Formula; Case; Functional; Remark; Log10 of the rate constant of crossing the barrier in s⁻¹ (from the adsorbed state, 300 °C); Log10 of the rate constant of crossing the barrier in s⁻¹ (from the adsorbed state, 400 °C)
α-cristobalite SiO2(101) with 4.9 single silanols per nm²; reaction O-H* + BH3 → O-BH2* + H2 (first ligand exchange), 1.63 nm² cell; transition-state theory on rev-vdW-DF2//r2SCAN+rVV10; r2SCAN+rVV10 missed its lab check on barriers; 5.5; 6.4